First-principles data

compound & space group & functional & remark & result \\
\hline
SrMnGa & P4/nmm & SevenNet-0 (machine-learned potential) & - & min. optical phonon freq. at Γ (imag. as negative) 70.62 cm^-1 \\
Ni3Ag3Sn2 & P4mm & PET-OMat-S (machine-learned potential) & doubtful: it relaxed to a cell whose proportions differ from the given one's by over 8% & min. optical phonon freq. at Γ (imag. as negative) 56.09 cm^-1 \\
Ga2In2As3Sb & P3m1 & PET-OMat-S (machine-learned potential) & - & min. optical phonon freq. at Γ (imag. as negative) 34.79 cm^-1 \\
MgMnRhPt & F-43m & HSEsol & - & min. optical phonon freq. at Γ (imag. as negative) 154.3 cm^-1 \\
Fe$_{2}$Co$_{2}$Al$_{7}$ & C2/m & EAM (force field) & - & min. optical phonon freq. at Γ (imag. as negative) 21.55 cm^-1 \\
CaLaMn$_{4}$As$_{4}$ & P4/mmm & DFT (PBEsol) & - & min. optical phonon freq. at Γ (imag. as negative) 60.59 cm^-1 \\
BaB2HfO6 & R-3 & DFT (PBEsol) & - & min. optical phonon freq. at Γ (imag. as negative) 74.06 cm^-1; average high-frequency dielectric constant 3.440; polarization-averaged long-wavelength refractive index 1.855; n$_{e}$ − n$_{o}$ -0.151 \\
LaIrGaSi & Cmcm & hybrid DFT (HSE06) & - & min. optical phonon freq. at Γ (imag. as negative) 29.10 cm^-1 \\